Simulation summary

formula  symmetry  case  method  result
AlGa₄InAs₆  P3m1  -  r²SCANh  computed E_gap 1.05 eV
SrPbHfTiO6  I-4  -2% biaxial strain in the (100) plane  DFT (PBEsol)  average volume per atom 12.4 A^3/atom